According to DD-RSH-CAM, interstitial Na in MgZnO2 (Pmc21) (an ordered alloy) has a r<sub>min</sub>(Na–O), charge state q = +1 of 2.15 Å.